First-principles data

Heusler AlVCo2 | r2SCAN | root-mean-square Fermi velocity: 3.46 10⁵ m/s | plasma frequency along a: 2.73 eV | plasma frequency along b: 2.73 eV | plasma frequency along c: 2.73 eV